DFT results

Formula & Symmetry & Case & Theory & Distance between Si and its closest neighboring atom at the core, charge -1 [Å] & net atomic charge of Si at the dislocation core from Löwdin population analysis, charge state -1 [e] & Distance from the dislocation core center to the most stable site, q = -1 [Å] & ΔV/V (Voronoi) of its most favorable site in the clean core (q = -1) [%] \\
\hline
GaP & No. 216 & silicon on the phosphorus site at the undissociated screw dislocation, Burgers vector 1/2⟨110⟩, line along ⟨110⟩, core structure: glide set, reconstructed with a double period, one defect per 15.4 Å of line & r2SCAN & 2.34 & 0.06 & 0.6 & 1.3 \\